crystal & system & functional & remark & result \\
\hline
single-layer ZrS$_2$ capped with an oppositely oriented SnS$_2$ monolayer in the AbC BaC arrangement & stacking sequence read from the bottom up, capital letters denote anions, lattice-matched by strain & r2SCAN+rVV10 & not checked against measurements & total energy minus that of the AbC AcB-stacked structure 11.91 meV per unit cell; interlayer separation measured between the facing planes of atoms 3.104 Å; out-of-plane potential difference (top minus bottom, in vacuum) -25.9 mV; interlayer C-mode frequency (rigid-layer approximation) 15.3 cm⁻¹; layer-breathing phonon frequency with the layers treated as rigid 34.7 cm⁻¹; interlayer charge transfer (electrons moved from the lower to the upper layer) 0.95 ×10¹² cm⁻² \\
4H-silicon carbide & silicon-oxygen pair (Si$_{C}$–O$_{C}$), 4H polytype, charge 0, C1 symmetry, atom: the defect's O, with 2 Si as neighbours & PBEsol at r2SCAN's lattice & - & Einstein frequency along the stiffest axis (all other atoms fixed) 786 cm⁻¹ \\
HfO$_2$:Mg (Pca2₁, 3.12% cation-site substitution, 1.56% of O sites vacant for charge balance) & coherently strained (001) film, -3% biaxial, disorder represented by one Hf$_{31}$MgO$_{63}$ quasirandom cell, single ferroelectric domain, 1-axis long, 3-axis parallel to the fluorite-referenced polarization & r2SCAN & not checked against measurements & d$_{33}$,eff of a clamped film along the film normal -0.28 pm/V \\
free-standing HfO$_2$ slab (parent phase: cubic Fm-3m, orientation: (100), cation layers: 5) & unpassivated, symmetry enforced & HSE06 on r2SCAN+rVV10 geometries & not checked against measurements; keeps its phase only while its symmetry is held; the k-mesh can miss a band edge & electron affinity (EA) based on the bulk conduction band edge, averaged over the top and bottom surfaces 3.48 eV \\